- Na2CaHfSe4 [P2/m]: HSE06 calculated smallest valence-to-conduction band separation at the same k-point 1.66 eV, calculated band gap including spin-orbit coupling 1.58 eV, calculated direct gap E_g,dir with spin-orbit coupling included 1.58 eV
- YS₂H₂Cl [P2₁/m]: HSE06 calculated smallest valence-to-conduction band separation at the same k-point 3.26 eV, calculated band gap including spin-orbit coupling 3.26 eV
- Y₇LaO₁₂ [C2/c]: GW (G0W0@r²SCAN) calculated smallest valence-to-conduction band separation at the same k-point 6.09 eV, QP renormalization factor Z_VBM 0.77, quasi-particle pole strength at the conduction band bottom 0.84, calculated band gap including spin-orbit coupling 6.01 eV, calculated direct gap E_g,dir with spin-orbit coupling included 6.07 eV
- C₂₁H₁₅FO₂ [P2₁]: HSE06 calculated smallest valence-to-conduction band separation at the same k-point 3.90 eV, calculated band gap including spin-orbit coupling 3.88 eV
- Cr₃CoY₄O₁₂ [P1̄]: HSE06 calculated smallest valence-to-conduction band separation at the same k-point 3.26 eV
- Na2CdIrCl8 [P2/m]: HSE06 calculated smallest valence-to-conduction band separation at the same k-point 1.28 eV
- FeBa₂O₃Br [P4/nmm]: HSE06 calculated smallest valence-to-conduction band separation at the same k-point 3.84 eV
- PaCrF₆ [I4/mmm]: HSE06 calculated smallest valence-to-conduction band separation at the same k-point 3.39 eV
- LuAc2SbO7 [Imma]: HSE06 calculated smallest valence-to-conduction band separation at the same k-point 4.14 eV, calculated band gap including spin-orbit coupling 3.99 eV, calculated direct gap E_g,dir with spin-orbit coupling included 3.99 eV
- CdPb₃F₈ [Pm3̄m]: r²SCAN calculated smallest valence-to-conduction band separation at the same k-point 4.68 eV, calculated band gap including spin-orbit coupling 4.43 eV
- C₂₀H₁₆FeN₆O₁₀ [P1̄]: HSE06 calculated smallest valence-to-conduction band separation at the same k-point 2.19 eV
- VEuSrO₂Br₂ [I4mm]: r²SCAN+U calculated smallest valence-to-conduction band separation at the same k-point 0.92 eV
- HgRb₂Cs₂P₂ [R3̄m]: HSE06 calculated smallest valence-to-conduction band separation at the same k-point 1.75 eV, calculated band gap including spin-orbit coupling 1.51 eV, calculated direct gap E_g,dir with spin-orbit coupling included 1.72 eV
- CsIn5Te8 [C2/m]: r²SCAN+rVV10 calculated smallest valence-to-conduction band separation at the same k-point 0.62 eV, calculated band gap including spin-orbit coupling 0.51 eV
- KBaRhO3 [C2/m]: HSE06 calculated smallest valence-to-conduction band separation at the same k-point 1.97 eV
- ZrSrTeO₆ [P312]: HSE06 calculated smallest valence-to-conduction band separation at the same k-point 4.62 eV, calculated band gap including spin-orbit coupling 4.55 eV, calculated direct gap E_g,dir with spin-orbit coupling included 4.62 eV